With PBE+U, we obtain for Sr3AgVO6 [R-3c] an atomic volume of 14.4 Å³/atom.
With MACE-MPA-0 (machine-learned potential), we obtain for rhombohedral AsGa<sub>2</sub>N [R3m, no. 160] ([1-100] axis strained uniaxially by -0.75%) an atomic volume of 17.3 Å³/atom.